{"formula": "oxygen vacancy with incorporated nitrogen near the interface between amorphous Al₂O₃ and the amorphous InGaZnO₄ beneath it", "case": "1.2 Å into the a-Al₂O₃ from interface 1", "xc": "TASK", "remark": "one site in one model; one charge is only metastable; the glass itself may hold the carrier; the passivant doesn't stay bonded at the defect; includes a wider rearrangement of the stack; an unsure charge correction; its depth differs with its charge; the same calculation in HSE06 missed its lab check", "Fermi level above the amorphous InGaZnO₄ VBM at which charge states +5 and +4 have equal formation energy [eV]": 0.05, "Fermi level above the amorphous InGaZnO₄ VBM at which charge states +4 and +3 have equal formation energy [eV]": 0.10}
{"formula": "C_O with added H near the a-SiO₂/a-InGaZnO₄ interface", "case": "1.7 Å into the a-InGaZnO₄ from interface 1", "xc": "r2SCAN", "remark": "one site in one model; a metastable level in HSE06; includes a wider rearrangement of the stack; the same calculation in HSE06 missed its lab check", "Fermi level above the amorphous InGaZnO₄ VBM at which charge states +2 and +1 have equal formation energy [eV]": 1.41}